DFT results

[B3LYP-D4/C-PCM with 12 explicit outer waters] [Ru(C₂H₃N₃)(H₂O)₅]3+ in water, octahedral, doublet, ligand bound by 1 ring N, protonated at ring N; ligand, in any protonation state: 1,2,4-triazole: mean bond length from Ru to the ligand's ring N = 2.009 Å, mean bond length from Ru to water = 2.066 Å, number of hydrogen bonds donated to the outer waters = 10, number of hydrogen bonds accepted from the outer waters = 1